Simulation summary

CeRu4Sb12 (space group Im-3) was studied in r2SCAN meta-GGA, where its largest atomic moment equals 1.05 μB, its magnetisation equals 0.00 T, its size of the spin polarisation at Fermi level equals 0.00 % and its lead of parallel spins over the best other order equals -11 meV per magnetic atom.
Within r2SCAN meta-GGA, Cs₂MnS₂ (space group Ibam, #72) is found to have a largest atomic moment of 4.11 μB, a magnetisation of 0.00 T and a lead of parallel spins over the best other order of -149 meV per magnetic atom.
Within HSE06 hybrid DFT, Sr8Fe8O23 (space group I4/mmm) (remark: the magnetic order is undecided) is found to have a largest atomic moment of 3.93 μB, a magnetisation of 0.41 T and a lead of parallel spins over the best other order of -29 meV per magnetic atom.
Cu₂Al₆O₅(BO₃)₄ (space group Cm, #8) was studied in HSE06 hybrid DFT, where its largest atomic moment equals 0.76 μB, its magnetisation equals 0.00 T and its lead of parallel spins over the best other order equals -2 meV per magnetic atom.
Within HSE06 hybrid DFT, Ba8Y4CuMo3O24 (space group I4/m) is found to have a largest atomic moment of 0.76 μB and a magnetisation of 0.00 T.
Within r2SCAN meta-GGA, Mg2MnFe3 (space group R-3m) is found to have a largest atomic moment of 3.25 μB, a magnetisation of 0.00 T, a size of the spin polarisation at Fermi level of 0.00 % and a lead of parallel spins over the best other order of -16 meV per magnetic atom.
Within r2SCAN meta-GGA, ErCrF₆ (space group Fm-3m, #225) (remark: 4f moments left out; the magnetic order is undecided) is found to have a largest atomic moment of 2.40 μB and a magnetisation of 0.26 T.
Fe15Co (space group Pm-3m) was studied in r2SCAN meta-GGA, where its largest atomic moment equals 2.81 μB, its magnetisation equals 2.58 T, its size of the spin polarisation at Fermi level equals 65 % and its lead of parallel spins over the best other order equals 163 meV per magnetic atom.